Simulation summary

Q: What does TASK give for oxygen-vacancy–nitrogen complex near the interface of an amorphous Al2O3 film on amorphous In3GaZn2O8 (depth in a-In3GaZn2O8 = 6.7 Å, relative to interface 2) (remark: one site in one model; a metastable level in HSE06; the glass itself may hold the carrier; includes a wider rearrangement of the stack; an unsure charge correction; the same calculation in HSE06 missed its lab check)?
A: The transition level above valence band of amorphous In3GaZn2O8 (+4/+3) is 0.80 eV.

Task: estimate the PBEsol result for supported Pt_4 cluster on bare β-phase Si3N4(0001) (without surface reaction) (remark: the same calculation in r2SCAN+rVV10 missed its lab check; the surface is metastable, as it has a lower form).
Answer: energy of the heaped or upright form less the flat-lying form 0.67 eV

Task: estimate the transition-state theory on rev-vdW-DF2//r2SCAN+rVV10 result for (benzene)(1,3-cyclohexadiene)ruthenium adsorbed on a full inhibitor layer of acetic acid (bound by AcOH → C2H3O2* + ½ H2; 7.6 per nm²), less one molecule per cell, on Ru(0001) (clean surface) (1.57 nm² surface unit cell, gas-phase pressure of 10 Pa) (remark: not checked against measurements; with estimated vibrations).
Answer: log10 of the equilibrium fractional coverage by the intact molecule, ignoring reactions (250 °C) -10.5

Q: What does HSE06 ΔSCF on r2SCAN+rVV10 geometries give for an O atom (in O4Ru; bonded to Ru; one of 2 alike) of reacted RuO4 (turned into CH3O4Ru (with CH3 from the slab, on Si)) on non-crystalline SiO2 carrying 4.1 Si-CH3 terminations per nm² of surface (coverage 0.69 × 10¹⁴ cm⁻²) (remark: not checked against measurements; one small patch, and a learned potential made the glass; other products may be lower; less sure, as electrons probably drifted into a level that the hole pulls down)?
A: The core-level O 1s binding-energy shift (relative to O bonded to Ru in gaseous RuO4) is -2.24 eV.

Task: estimate the optB88-vdW//rev-vdW-DF2 result for the elementary step CHCHCHCHC* → CCHCHCHC* + H* on Si-terminated MoSi2(10-11) (hexagonal phase) (remark: the same calculation in rev-vdW-DF2 missed its lab check).
Answer: activation barrier from the adsorbed reactant 1.90 eV

Task: estimate the a collision-limit estimate on PBE0-D3(BJ) result for the gas-phase reaction Te(SiH3)2 → Te(SiH3) + SiH3 (remark: not checked against measurements; spin-orbit coupling is treated only roughly).
Answer: log10 of an upper bound on the high-pressure rate constant in s⁻¹ (200 °C) -11.0, log10 of an upper bound on the high-pressure rate constant in s⁻¹ (300 °C) -6.0 and log10 of an upper bound on the high-pressure rate constant in s⁻¹ (400 °C) -2.4

Q: What does harmonic transition-state theory on r2SCAN+rVV10//rev-vdW-DF2 give for the NH3(a) + Cl(a) → NH2(a) + HCl(a) step on the Si termination of TiSi(210) (axis lengths b < c < a) (remark: the same calculation in rev-vdW-DF2 missed its lab check on barriers)?
A: The log10 of the backward rate constant in s⁻¹ (300 °C, per site at unit coverages) is 11.1.

Q: What does ωB97M-V/C-PCM//B3LYP-D4 give for H3PO4-assisted aqueous Si–N bond hydrolysis at Si(OH)2-NH in the cyclic silicon nitride cluster model Si(OH)2NH(SiH2NH)3 (3 additional explicit water molecules, 1 M etchant, associative pathway, not the lowest path found) (remark: this method missed its lab check; ωB97M-V's Si-N barriers are far below those from measured etch rates)?
A: The Gibbs energy barrier at 25 °C (largest rise from the reactants or any minimum reached first) is 64.3 kJ/mol.